compound & system & method & remark & result \\
\hline
*CH3CH → *CH2CH + *H on RuAl(100) (Al-terminated) & - & harmonic transition-state theory on r2SCAN+rVV10//rev-vdW-DF2 & the same calculation in rev-vdW-DF2 missed its lab check on barriers & log10 of the forward rate constant in s⁻¹ (200 °C) 4.2; log10 of the forward rate constant in s⁻¹ (300 °C) 5.7; log10 of the forward rate constant in s⁻¹ (400 °C) 6.8; log10 of the backward rate constant in s⁻¹ (300 °C, per site at unit coverages) 6.2 \\
CH2NCH* dissociation to CH2NC* and H* on the Mo/N termination of β-Mo2N(001) & - & harmonic transition-state theory on optB88-vdW//rev-vdW-DF2 & the same calculation in rev-vdW-DF2 missed its lab check on barriers; the program warned about an electronic state & log10 of the forward rate constant in s⁻¹ (200 °C) 7.5; log10 of the forward rate constant in s⁻¹ (300 °C) 8.5; log10 of the forward rate constant in s⁻¹ (400 °C) 9.2; log10 of the backward rate constant in s⁻¹ (300 °C, per site at unit coverages) 8.8 \\
reaction Ti(CH3CH(CH2)CH3)CpCl2* → Ti(CH3C(CH2)CH3)CpCl2* + H* on Al-terminated Al3Ti(110) & - & harmonic transition-state theory on RPBE//rev-vdW-DF2 & the barrier may be too low, as DFT didn't follow the whole path & log10 of the forward rate constant in s⁻¹ (200 °C) 6.4; log10 of the forward rate constant in s⁻¹ (300 °C) 7.5; log10 of the forward rate constant in s⁻¹ (400 °C) 8.3; log10 of the backward rate constant in s⁻¹ (300 °C, per site at unit coverages) 13.1 \\
reaction Rh(EtCp)(chd)* + O* → Rh(cyclo[C(CHCH3)CHCHCHCH])(chd)* + OH* on Rh(111) & chd: 1,3-cyclohexadiene & harmonic transition-state theory on rev-vdW-DF2 & this method missed its lab check on barriers & log10 of the forward rate constant in s⁻¹ (200 °C, per site at unit coverages) 3.2; log10 of the forward rate constant in s⁻¹ (300 °C, per site at unit coverages) 4.9; log10 of the forward rate constant in s⁻¹ (400 °C, per site at unit coverages) 6.2; log10 of the backward rate constant in s⁻¹ (300 °C, per site at unit coverages) -10.4 \\
the reaction SiH2F2* → SiHF2* + H* on W(110) & - & harmonic transition-state theory on r2SCAN+rVV10//rev-vdW-DF2 & the same calculation in rev-vdW-DF2 missed its lab check on barriers; it probably has a faster way to split & log10 of the forward rate constant in s⁻¹ (200 °C) 12.8; log10 of the forward rate constant in s⁻¹ (300 °C) 12.8; log10 of the forward rate constant in s⁻¹ (400 °C) 12.9; log10 of the backward rate constant in s⁻¹ (300 °C, per site at unit coverages) 10.8; log10 of the reaction probability per collision from the gas (300 °C) 0.0 \\
the reaction Al(N(CH3)3)* → Al* + N(CH3)3* on Al/Sc-terminated Al3Sc(111) & - & harmonic transition-state theory on rev-vdW-DF2 & this method missed its lab check on barriers & log10 of the forward rate constant in s⁻¹ (200 °C) 7.4; log10 of the forward rate constant in s⁻¹ (300 °C) 8.5; log10 of the forward rate constant in s⁻¹ (400 °C) 9.2; log10 of the backward rate constant in s⁻¹ (300 °C, per site at unit coverages) 8.5 \\
*SiHCl → *SiH + *Cl over Mo(110) & - & harmonic transition-state theory on r2SCAN+rVV10//rev-vdW-DF2 & the same calculation in rev-vdW-DF2 missed its lab check on barriers; the barrier may be far too high, as the path may not begin at the reactant's lowest pose & log10 of the forward rate constant in s⁻¹ (200 °C) 6.8; log10 of the forward rate constant in s⁻¹ (300 °C) 7.7; log10 of the forward rate constant in s⁻¹ (400 °C) 8.3; log10 of the backward rate constant in s⁻¹ (300 °C, per site at unit coverages) -0.5 \\
ligand dissociation step AlH(Me-amd)(ad) → AlH(ad) + Me-amd(ad) on iridium (111) & Me-amd: N,N'-dimethylacetamidinate & harmonic transition-state theory on rev-vdW-DF2 & this method missed its lab check on barriers; a bond is so stretched that an adsorbate may be little more than its pieces & log10 of the forward rate constant in s⁻¹ (200 °C) 2.9; log10 of the forward rate constant in s⁻¹ (300 °C) 4.1; log10 of the forward rate constant in s⁻¹ (400 °C) 5.0 \\
dissociation of SiBr3I* into SiBr2I* and Br* on Si-terminated hexagonal MoSi2(10-11) & - & harmonic transition-state theory on RPBE//rev-vdW-DF2 & the surface itself rearranges; the reactant is unbound in this method, so this means little & log10 of the forward rate constant in s⁻¹ (200 °C) 4.3; log10 of the forward rate constant in s⁻¹ (300 °C) 5.8; log10 of the forward rate constant in s⁻¹ (400 °C) 6.8 \\
SiH3SiH2SiH2(ads) → SiH2SiH2(ads) + SiH3(ads) on RhSi(011) with Si termination, MnP structure type, axes b < a < c & - & harmonic transition-state theory on RPBE//rev-vdW-DF2 & - & log10 of the forward rate constant in s⁻¹ (200 °C) 6.1; log10 of the forward rate constant in s⁻¹ (300 °C) 7.3; log10 of the forward rate constant in s⁻¹ (400 °C) 8.2; log10 of the backward rate constant in s⁻¹ (300 °C, per site at unit coverages) 0.1 \\
the reaction cyclo[C(CH2CH3)(SiH)CHCHCHCH]* → cyclo[C(CH2CH3)(Si)CHCHCHCH]* + H* on Ni-terminated δ-Ni2Si(100) (axes b < a < c) & - & harmonic transition-state theory on optB88-vdW//rev-vdW-DF2 & the same calculation in rev-vdW-DF2 missed its lab check on barriers & log10 of the forward rate constant in s⁻¹ (200 °C) 13.0; log10 of the forward rate constant in s⁻¹ (300 °C) 13.1; log10 of the forward rate constant in s⁻¹ (400 °C) 13.1; log10 of the backward rate constant in s⁻¹ (300 °C, per site at unit coverages) 11.4 \\
the reaction CH2C* → CHC* + H* on Si/Ti-terminated Ti5Si3(0001) & - & harmonic transition-state theory on optB88-vdW//rev-vdW-DF2 & the same calculation in rev-vdW-DF2 missed its lab check on barriers; the program warned about an electronic state & log10 of the forward rate constant in s⁻¹ (200 °C) 10.0; log10 of the forward rate constant in s⁻¹ (300 °C) 10.5; log10 of the forward rate constant in s⁻¹ (400 °C) 10.9; log10 of the backward rate constant in s⁻¹ (300 °C, per site at unit coverages) -5.0 \\
the reaction H2* → 2 H* on Ru(0001) precovered with 1.9 acac per nm² & 1.59 nm² cell, acac: acetylacetonate & harmonic transition-state theory on rev-vdW-DF2 & this method missed its lab check on clean surfaces' barriers; an adsorbed state may be short-lived & log10 of the forward rate constant in s⁻¹ (200 °C) 12.3; log10 of the forward rate constant in s⁻¹ (300 °C) 12.5; log10 of the forward rate constant in s⁻¹ (400 °C) 12.7 \\
reaction H2* → 2 H* on Si-terminated CoSi2(111) precovered with 2.0 Co(Cp) per nm² & cell cross-section 1.49 nm^2 & harmonic transition-state theory on optB88-vdW//rev-vdW-DF2 & the same calculation in rev-vdW-DF2 missed its lab check on clean surfaces' barriers & log10 of the forward rate constant in s⁻¹ (200 °C) 0.7; log10 of the forward rate constant in s⁻¹ (300 °C) 2.5; log10 of the forward rate constant in s⁻¹ (400 °C) 3.8; log10 of the backward rate constant in s⁻¹ (300 °C, per site at unit coverages) 2.2; log10 of the reaction probability per collision from the gas (300 °C, if the layer doesn't block it) -9.9 \\
CH3NH* → CH3* + NH* on Si-terminated TaSi2(10-12) & - & harmonic transition-state theory on RPBE//rev-vdW-DF2 & the surface itself rearranges & log10 of the forward rate constant in s⁻¹ (200 °C) -8.4; log10 of the forward rate constant in s⁻¹ (300 °C) -4.4; log10 of the forward rate constant in s⁻¹ (400 °C) -1.6; log10 of the backward rate constant in s⁻¹ (300 °C, per site at unit coverages) -10.1 \\
TaN(10-11) surface reaction TaCl5* → TaCl4* + Cl* (ε phase, N-terminated slab) & - & harmonic transition-state theory on rev-vdW-DF2 & this method missed its lab check on barriers; it probably has a faster way to split & log10 of the forward rate constant in s⁻¹ (200 °C) 11.3; log10 of the forward rate constant in s⁻¹ (300 °C) 11.4; log10 of the forward rate constant in s⁻¹ (400 °C) 11.4; log10 of the backward rate constant in s⁻¹ (300 °C, per site at unit coverages) -4.3; log10 of the reaction probability per collision from the gas (300 °C) 0.0 \\
the reaction NH3* + Cl* → NH2* + HCl* on Al/Rh-terminated RhAl(110) & - & harmonic transition-state theory on RPBE//rev-vdW-DF2 & only an estimate, as no saddle converged & log10 of the forward rate constant in s⁻¹ (200 °C, per site at unit coverages) -2.7; log10 of the forward rate constant in s⁻¹ (300 °C, per site at unit coverages) -0.1; log10 of the forward rate constant in s⁻¹ (400 °C, per site at unit coverages) 1.7; log10 of the backward rate constant in s⁻¹ (300 °C, per site at unit coverages) 8.9 \\
MoF5 + SiI3 → MoF4 + SiFI3 reaction with all species adsorbed on Si-terminated Mo3Si(110) & - & harmonic transition-state theory on rev-vdW-DF2 & this method missed its lab check on barriers & log10 of the forward rate constant in s⁻¹ (200 °C, per site at unit coverages) -0.6; log10 of the forward rate constant in s⁻¹ (300 °C, per site at unit coverages) 1.8; log10 of the forward rate constant in s⁻¹ (400 °C, per site at unit coverages) 3.4 \\
surface reaction Ir(CH3CH(CH2)CH3)(CO)3(ads) + H(ads) → Ir(CO)3(ads) + CH3CH(CH3)CH3(ads) on Al/Ir-terminated IrAl(110) & - & harmonic transition-state theory on optB88-vdW//rev-vdW-DF2 & the same calculation in rev-vdW-DF2 missed its lab check on barriers & log10 of the forward rate constant in s⁻¹ (200 °C, per site at unit coverages) 1.1; log10 of the forward rate constant in s⁻¹ (300 °C, per site at unit coverages) 3.1; log10 of the forward rate constant in s⁻¹ (400 °C, per site at unit coverages) 4.6; log10 of the backward rate constant in s⁻¹ (300 °C, per site at unit coverages) 0.6 \\
*AlBrCl3 → *AlBrCl2 + *Cl on Al3Ta(110) (Al-terminated) & - & harmonic transition-state theory on optB88-vdW//rev-vdW-DF2 & the same calculation in rev-vdW-DF2 missed its lab check on barriers & log10 of the forward rate constant in s⁻¹ (200 °C) 12.1; log10 of the forward rate constant in s⁻¹ (300 °C) 12.2; log10 of the forward rate constant in s⁻¹ (400 °C) 12.2; log10 of the backward rate constant in s⁻¹ (300 °C, per site at unit coverages) 9.9 \\
F atom transfer from adsorbed CF3CCHC(CF2)O to the Al-terminated θ-CuAl2(001) surface, leaving CF2CCHC(CF2)O* & - & harmonic transition-state theory on r2SCAN+rVV10//rev-vdW-DF2 & the same calculation in rev-vdW-DF2 missed its lab check on barriers; the barrier may be far too high, as the path may not begin at the reactant's lowest pose & log10 of the forward rate constant in s⁻¹ (200 °C) 5.4; log10 of the forward rate constant in s⁻¹ (300 °C) 6.7; log10 of the forward rate constant in s⁻¹ (400 °C) 7.5; log10 of the backward rate constant in s⁻¹ (300 °C, per site at unit coverages) -3.2 \\
reaction SiN(CH3)2* → N(CH3)2* + Si* on Si-terminated PtSi(011) (axes b < a < c) & - & harmonic transition-state theory on r2SCAN+rVV10//rev-vdW-DF2 & the same calculation in rev-vdW-DF2 missed its lab check on barriers & log10 of the forward rate constant in s⁻¹ (200 °C) 10.5; log10 of the forward rate constant in s⁻¹ (300 °C) 11.0; log10 of the forward rate constant in s⁻¹ (400 °C) 11.3; log10 of the backward rate constant in s⁻¹ (300 °C, per site at unit coverages) 7.5 \\
TiF4(ads) → TiF3(ads) + F(ads) on TiSi2(111) (C54 phase, Si termination, Ti precoverage 17.6 nm⁻²) & cell cross-section 1.36 nm^2 & harmonic transition-state theory on RPBE//rev-vdW-DF2 & the program warned about an electronic state; the saddle has no imaginary mode on a rigid slab; may be too fast, as any rise to the separated fragments isn't counted & log10 of the forward rate constant in s⁻¹ (200 °C) 12.8; log10 of the forward rate constant in s⁻¹ (300 °C) 12.8; log10 of the forward rate constant in s⁻¹ (400 °C) 12.8 \\
the reaction CH3NCH2CH2N* → CH2NCH2CH2N* + H* on Al/Ni-terminated NiAl(110) & - & harmonic transition-state theory on optB88-vdW//rev-vdW-DF2 & the same calculation in rev-vdW-DF2 missed its lab check on barriers & log10 of the forward rate constant in s⁻¹ (200 °C) 2.5; log10 of the forward rate constant in s⁻¹ (300 °C) 4.4; log10 of the forward rate constant in s⁻¹ (400 °C) 5.8; log10 of the backward rate constant in s⁻¹ (300 °C, per site at unit coverages) 6.4 \\